Simulation summary

crystal & space group & system & theory & result \\
\hline
Ge$_{2}$SiN$_{4}$ & Cc & sheared by +2.25% between the [010] and [001] axes & PET-OMat-S (machine-learned potential) & energy difference ΔE with respect to the unstrained lattice 1.734 meV/atom; shear stress 2.224 GPa \\
LiH & Fm-3m & +5.4% shear strain between [110] and [001] & MACE-MPA-0 (machine-learned potential) & energy difference ΔE with respect to the unstrained lattice 3.652 meV/atom; shear stress 2.737 GPa \\
FeCoNi$_{2}$ & R$\bar{3}$m & under biaxial strain of -1% in the (0001) plane & SevenNet-l3i5 (machine-learned potential) & energy difference ΔE with respect to the unstrained lattice 2.224 meV/atom; average of the two in-plane principal stresses (tension taken as positive) -3.397 GPa \\
LaYN2 & C2/m & +1.5% shear strain between [010] and [001] & DFT (PBE) & energy difference ΔE with respect to the unstrained lattice 1.007 meV/atom; shear stress 1.281 GPa \\
In$_{4}$Ga$_{2}$P$_{3}$As$_{3}$ & Cm & sheared by +3.6% between the [001] and [010] axes & PET-OMat-S (machine-learned potential) & energy difference ΔE with respect to the unstrained lattice 2.241 meV/atom; shear stress 0.757 GPa \\
rutile TiO2 & P42/mnm & -2.4% biaxial strain in the (100) plane & Buckingham (force field) & energy difference ΔE with respect to the unstrained lattice 11.70 meV/atom; average of the two in-plane principal stresses (tension taken as positive) -7.819 GPa \\
SbVBr$_{8}$ & P2 & under biaxial strain of -3% in the (010) plane & PBE+D3(BJ) & energy difference ΔE with respect to the unstrained lattice 4.643 meV/atom; average of the two in-plane principal stresses (tension taken as positive) -0.848 GPa \\
In2PAs & P-4m2 & -1% uniaxial strain along [001] & GFN1-xTB (tight binding) & energy difference ΔE with respect to the unstrained lattice 0.303 meV/atom; uniaxial stress σ (positive in tension) -0.353 GPa \\